Computed values

At the rev-vdW-DF2 level, the reaction CpH* → (Cp)* + H* on Al/Ni-terminated NiAl(110) (remark: this method missed its lab check) shows a barrier height from the adsorbed reactant to the transition state of 0.66 eV and an energy of the activated complex relative to the reactant in the gas phase of -0.01 eV. At the B2GP-PLYP-D3(BJ)//ωB97X-D3(BJ) level, the gas-phase dissociative electron attachment e⁻ + iPrOH → CH3CHOH + CH3⁻ (parent molecule: isopropanol) (remark: not checked against measurements) shows a thermodynamic threshold (T = 0 K) of 3.60 eV. According to ωB97M-V/SMD//B3LYP-D4 with no outer waters, the aqueous conversion of [Cu(NH2OH)(H2O)3]⁺ (roughly seesaw, singlet, ligand bound by 1 amine N, protonated at O on N) to [Cu(NH2OH)(H2O)]⁺ (linear, singlet, ligand bound by 1 amine N, protonated at O on N) (balanced by liquid water; ligand, in any protonation state: hydroxylamine) (remark: not checked against measurements) has a change in standard Gibbs free energy at 25 °C of -4.3 kJ/mol. At the r2SCAN level, O interstitial in low-density amorphous InGaZnO4 (5.24 g/cm³) (charge -1, with O bonded to Ga at 1.84 Å, Ga at 1.91 Å) (remark: a learned potential made the glass; a lower form of another sort isn't counted; the holes would rather be in the valence band) shows a Bader charge on that O atom of -0.95 e. At the harmonic transition-state theory on optB88-vdW//rev-vdW-DF2 level, decomposition of adsorbed Al(CH3)2F to adsorbed Al(CH3)F and adsorbed CH3 on Al/Rh-terminated RhAl(110) (remark: the same calculation in rev-vdW-DF2 missed its lab check on barriers) shows a base-10 logarithm of the forward reaction rate constant in s⁻¹ at 200 °C of 12.5, a base-10 logarithm of the forward reaction rate constant in s⁻¹ at 300 °C of 12.5, a base-10 logarithm of the forward reaction rate constant in s⁻¹ at 400 °C of 12.6, a common logarithm of the rate constant of the back reaction in s⁻¹ per site, at 300 °C and unit coverages of 11.0 and a log10 of the reactive sticking probability at 300 °C of 0.0. At the ωB97X-D3(BJ) level, gaseous CH2I2⁺ (doublet, rearranged, cation of: diiodomethane) shows a shortest C–H interatomic distance of 1.084 Å and a shortest C–I interatomic distance of 2.104 Å. At the HSE06-D3(BJ)//r2SCAN+rVV10 level, the ligand transfer O* + MoF6 → O-MoF5* + F*, which hands F to a top Zn atom (originally bonded to 3 O) on bare wurtzite ZnO(10-10) (1.34 nm² cell) (remark: not checked against measurements; a higher saddle may lie on the way; the saddle may be that of another motion) shows an activation energy Ea, referenced to the adsorbed state of 0.34 eV, an energy of the transition state relative to the isolated reactants of -1.87 eV and a barrier height for the reverse reaction of 0.10 eV. According to PBE0-D3(BJ)//ωB97X-D3(BJ), the gas-phase dissociation Rh(OAc) → Rh + OAc (remark: not checked against measurements; a ground state's spin is unsure; an atom's spin-orbit lowering may be too small) has a bond dissociation energy at 0 K of 3.38 eV. At the DLPNO-CCSD(T)/CBS//B3LYP-D4 plus ωB97M-V/SMD solvation level, the cleavage of the Si–Si bond in the Si cluster model SiH2(OH)-Si(OH)3 by aqueous HF2⁻ (3 additional explicit H₂O, etchant at 1 mol L⁻¹, associative reaction path) (remark: this method missed its lab check) shows a free energy of the third intermediate, with the bond cleaved and a new group attached to the centre, with respect to the isolated reactants at 25 °C of 67.4 kJ/mol, a Gibbs energy of the fourth intermediate relative to the separated reactants (with the bond broken and a new group on the center, 25 °C) of 64.3 kJ/mol, a G_rel of the fifth TS (2 H transfers) at 25 °C, referenced to the free reactants of 70.7 kJ/mol and a Gibbs free energy of the product complex relative to the separated reactants at 25 °C of -143.8 kJ/mol. According to rev-vdW-DF2, CC(C)NH2* → CCNH2* + C* on Co(0001) (remark: not checked against measurements) has a reaction energy for separately adsorbed reactants and products of 0.34 eV. At the r2SCAN+rVV10 level, a gain peak (mostly the Ge-H stretch of GeH bonded to B, Ge and two Si) in the infrared difference spectrum (after less before, reacting groups only, field normal to the surface, 20 cm-1 line width) of the step BH3(g) → BH2* + H* (at the two atoms of one dimer (bare Ge and bare Ge)) on Si(001)-2×1 surface without adsorbates (simulation cell of 2.4 nm²) (remark: not checked against measurements; this method's intensities are noisy on Si and Ge, and weak ones by twofold or more; the product may have lower forms) shows an integrated absorption intensity A gained per cell, as for one IR line of equal height of 10 km/mol. At the CCSD(T)//ωB97X-D3(BJ) level, the reaction GeOI2(g) → GeOI(g) + I(g) (remark: not checked against measurements) shows a bond dissociation energy at 0 K of 2.05 eV. At the PBE0-D3(BJ)/SMD//B3LYP-D4 level, the formation of Zr(OH)3(NH2) and ZrF3(OH) from H2O and Zr(OH)3(NHZrF3) in aqueous solution (in pure water, 1 M undissociated molecules, continuum solvation only) (remark: checked against only a few measurements) shows a free-energy change ΔG from reactants to products at 25 °C of -61.6 kJ/mol. According to transition-state theory on ωB97M(2)//PBE0-D3(BJ), the gas-phase reaction TeH(OMe) → Te + MeOH (remark: not checked against measurements; the products need a change of spin) has a log10 of the high-pressure-limit rate constant in s⁻¹ at 200 °C of -4.9, a log10 of the high-pressure-limit rate constant in s⁻¹ at 300 °C of -1.8 and a log10 of the high-pressure-limit rate constant in s⁻¹ at 400 °C of 0.4. At the LDA level, wurtzite AlN with B on 8.33% of the cation sites ((0001) film at -1% biaxial strain, one quasi-random Al44B4N48 cell, uniform polarization reversal through the layered hexagonal structure) (remark: not checked against measurements) shows an energy barrier to polarisation reversal, ΔEb of 451.2 meV per formula unit and a ΔE between final and initial polarization states, E_final − E_initial, with dopants kept on their original sites of 0.0 meV per formula unit. At the CCSD(T)//PBE0-D3(BJ) level, the gas-phase reaction Si(OH)2 → Si(OH) + OH (remark: not checked against measurements) shows a bond dissociation enthalpy, ΔH_298 of 523.0 kJ/mol. According to ωB97M-V//ωB97X-D3(BJ), the gas-phase ion-pair formation e⁻ + Si(CH2SiMe3)(OMe)3 → Si(OMe)3⁻ + CH2SiMe3⁺ (rearranged) + e⁻ (remark: not checked against measurements) has a thermodynamic threshold (T = 0 K) of 9.12 eV. At the optB88-vdW//rev-vdW-DF2 level, decomposition of adsorbed SiCl2N(CH3)2 to adsorbed N(CH3)2 and adsorbed SiCl2 on Co/Si-terminated CoSi(100) (remark: not checked against measurements) shows a reaction energy for separately adsorbed reactants and products of 0.57 eV. At the r2SCAN ΔSCF on HSE06 geometries level, the mean line of the regular O atoms inside the amorphous Y2O3 in a stack of amorphous Y2O3/amorphous SiO2 heterostructure (remark: one small model of the interface) shows an O 1s core-level binding energy referenced to the a-Y2O3 VBM (calibrated against one experimental line) of 527.63 eV. According to RPBE//rev-vdW-DF2, an acac overlayer on the (0001) face of ruthenium (1.59 nm² cell, acac: acetylacetonate) (remark: not checked against measurements) has a mean formation energy per adsorbate at 0.6 per nm², referenced to CH4(g), H2O(g) and H2(g) of 6.29 eV, a mean formation energy per adsorbate at 1.3 per nm², referenced to CH4(g), H2O(g) and H2(g) of 6.41 eV, a mean formation energy per adsorbate at 1.9 per nm², referenced to CH4(g), H2O(g) and H2(g) of 6.39 eV, a mean formation energy per adsorbate at 2.5 per nm², referenced to CH4(g), H2O(g) and H2(g) of 6.63 eV, a mean formation energy per adsorbate at 3.1 per nm², referenced to CH4(g), H2O(g) and H2(g) of 6.66 eV and a mean formation energy per adsorbate at 3.8 per nm², referenced to CH4(g), H2O(g) and H2(g) of 7.15 eV. According to B3LYP-D4/C-PCM with 12 explicit outer waters, the [Fe(C6H4O2)(H2O)4] species in an aqueous medium (octahedral, quintet, ligand bound by 2 phenolic O; ligand, in any protonation state: catecholate) has a mean bond length from Fe to the ligand's phenolic O of 2.109 Å, an average Fe–Ow bond distance of 2.200 Å, a nHB donated to outer-shell waters of 8 and a nHB accepted from outer-shell waters of 5. According to binary-encounter-Bethe (BEB) theory on Hartree-Fock orbitals with an ωB97M-V threshold, gaseous TeMe(SMe) (name: (methanethiolato)(methyl)tellurium) (remark: not checked against measurements) has a Maxwellian electron-impact ionization rate coefficient at Te = 2 eV of 9.8e-16 m³/s, a Maxwellian electron-impact ionization rate coefficient at Te = 3 eV of 5.9e-15 m³/s, a Maxwellian electron-impact ionization rate coefficient at Te = 5 eV of 3e-14 m³/s and a Maxwellian electron-impact ionization rate coefficient at Te = 10 eV of 1.3e-13 m³/s. According to CCSD(T)//ωB97X-D3(BJ), gaseous GeMeCl3 (name: trichloro(methyl)germane) (remark: not checked against measurements) has an ionization energy without geometry relaxation of 11.57 eV, an adiabatic IE of 10.81 eV, an EA_adiab of 1.12 eV and an anion VDE of 3.02 eV. According to PBEsol, layered hexagonal (held flat) GaN with Sc on 8.33% of the cation sites (clamped to the wurtzite phase's (0001) plane at -2% biaxial strain, one quasi-random Ga44Sc4N48 cell) (remark: not checked against measurements) has an energy difference from the wurtzite film, E − E_film(wurtzite) of 590.0 meV per formula unit. At the r2SCAN+rVV10 level, zirconium adatom on a free-standing trigonal-prismatic (2H) MoS2 monolayer (remark: the same atoms are lower as another defect; not checked against measurements) shows a binding energy of the free neutral atom to the sheet (positive if bound) of 2.98 eV. At the PBEsol level, NiSi (Pnma, orthorhombic) (MnP-type, b < a < c, uniaxial tension along [100], all other stress components relaxed) (remark: not checked against measurements; not well converged with the k-mesh, so an early peak may not be real) shows an engineering strain corresponding to the ideal tensile strength of 3.8 %. According to RPBE, Si vacancy in ScSi (Cmcm) (remark: the same calculation in r2SCAN missed its lab check on diffusion in compounds; a lower path may exist) has a migration barrier along the a axis of 3.65 eV, a diffusion activation energy Q along the a axis, defect formation plus migration, stoichiometric composition at 300 °C of 5.59 eV, a migration energy Em (∥ b) of 3.75 eV and an activation energy for diffusion along b (formation + migration), stoichiometric crystal at 300 °C of 5.69 eV. At the r2SCAN with semicore states level, a Zn atom (bonded to 4 O at 1.94 to 2.09 Å) in amorphous In-Ga-Zn oxide (In:Ga:Zn = 1:1:2) (defect-free, quenched sample 2) (remark: such values missed their lab check; a learned potential made the glass) shows a nuclear quadrupole coupling constant C_Q of ⁶⁷Zn of 31.9 MHz. According to LAK on r2SCAN geometries, an O atom (bonded to 1 In and 3 Zn; 3.08 Å from the defect) at interstitial H (charge +1; as a hydroxyl; nearest metals Zn at 2.4 Å, Ga at 2.5 Å, In at 2.6 Å, In at 2.7 Å and In at 2.7 Å) in In-Ga-Zn oxide (amorphous, 2:1:1 metal atomic ratio) (remark: such values missed their lab check; a learned potential made the glass) has a ¹⁷O quadrupolar coupling constant C_Q of -2.60 MHz. According to optB88-vdW//rev-vdW-DF2, the bond scission of adsorbed SiH2Cl2 that gives SiHCl2* and H* on tungsten (110) (remark: not checked against measurements) has a reaction energy for separately adsorbed reactants and products of -0.24 eV. According to r2SCAN+rVV10, P21/c Hf0.5Zr0.5O2 with 6.25% of the cations replaced by Ce (in-plane lattice fixed to the polar phase's (111) plane at -1% biaxial strain, most stable orientation of this phase, one Hf15Zr15Ce2O64 special quasirandom structure) (remark: the monoclinic phase is strongly distorted) has an effective CN of O of 3.2 and an average length of bonds to O of 2.131 Å. According to r2SCAN, Mn substituted for Cu at the (211) twin boundary of θ-phase CuAl2 (replacing the most tightly squeezed copper atom, one solute atom for every 0.74 nm²) (remark: not checked against measurements) has a solute binding energy relative to a substitutional site in bulk CuAl2, negative if bound of 0.23 eV.